First-principles data

Formula & Symmetry & System & Theory & Remark & Gallium-69 contact hyperfine constant [MHz] & Axial hyperfine coupling constant b of ⁶⁹Ga (with A∥ = a + 2b) [MHz] \\
\hline
wurtzite GaN & P6$_{3}$mc, No. 186 & $\mathrm{Li_{Ga}}$-$\mathrm{Sn_{Ga}}$, charge 0, spin 1/2, about C1 symmetry, nucleus: Ga with 4 N at 1.93 to 1.95 Å, 1.94 Å from the atom with the most spin & DD-PBE0 on HSE06 geometries & the isotropic part lacks core polarization & -98.0 & -0.99 \\
monoclinic Ga$_{2}$O$_{3}$ & - & $\mathrm{Ca_{Ga}}$-$\mathrm{Li_{Ga}}$, charge -2, spin 1/2, on the Ga site with 4 O at a mean 1.84 Å and the Ga site with 6 O at a mean 2.00 Å, about C1 symmetry, nucleus: Ga with 6 O at 1.84 to 2.12 Å, 4.14 Å from the atom with the most spin & PBEsol on HSE06 geometries & the isotropic part lacks core polarization & -16.3 & 1.23 \\